Calculated properties

orthorhombic Sc-Ru-Pd-Zn compound ScRuPdZn (Pmmm) was studied in r²SCAN, where its plasma frequency equals 4.64 eV, its rms Fermi velocity equals 5.82 ×10⁵ m/s, its resistivity times mean free path equals 13.9 ×10⁻¹⁶ Ω m², its lowest plasma frequency equals 3.82 eV, its highest plasma frequency equals 5.15 eV and its resistivity times mean free path along best axis equals 10.6 ×10⁻¹⁶ Ω m².

Within r²SCAN, Sc2NbAlB8 (P6/mmm) is found to have a plasma frequency of 4.16 eV, a rms Fermi velocity of 5.99 ×10⁵ m/s, a resistivity times mean free path of 17.7 ×10⁻¹⁶ Ω m², a lowest plasma frequency of 4.03 eV, a highest plasma frequency of 4.23 eV and a resistivity times mean free path along best axis of 16.2 ×10⁻¹⁶ Ω m².

Within r²SCAN, orthorhombic Y-Al compound YAl (Cmcm) is found to have a plasma frequency of 2.49 eV, a rms Fermi velocity of 3.13 ×10⁵ m/s, a resistivity times mean free path of 28.3 ×10⁻¹⁶ Ω m², a lowest plasma frequency of 1.84 eV, a highest plasma frequency of 2.97 eV and a resistivity times mean free path along best axis of 21.8 ×10⁻¹⁶ Ω m².

Within r²SCAN, monoclinic Sr₂PtP₂ (strontium platinum phosphide) (C2/m) is found to have a plasma frequency of 2.71 eV, a rms Fermi velocity of 4.89 ×10⁵ m/s, a resistivity times mean free path of 35.8 ×10⁻¹⁶ Ω m², a lowest plasma frequency of 0.80 eV, a highest plasma frequency of 4.35 eV and a resistivity times mean free path along best axis of 14.9 ×10⁻¹⁶ Ω m².